Calculated properties

* am-SiO₂ with a surface concentration of 4.1 Si-CH₃ moieties per nm², C atom (in CH2O2; bonded to H and 2 O, and to C of the surface) of reacted HCOOH (turned into C2H5O2 (with CH3 from the slab, on Si)), at a coverage of 0.69/nm²: HSE06 ΔSCF on r2SCAN+rVV10 geometries (remark: not checked against measurements; one small patch, and a learned potential made the glass; other products may be lower) C 1s binding energy shift vs. gaseous HCOOH (reference C bonded to H and 2 O) -2.58 eV